First-principles data

θ-CuAl2 (112)[1-10] symmetric tilt grain boundary containing interstitial F, most stable interstitial site, one solute atom per 0.83 nm²
functional: r2SCAN meta-GGA
remark: not checked against measurements
solute segregation energy from a bulk interstitial position in CuAl2 (negative for binding): -0.37 eV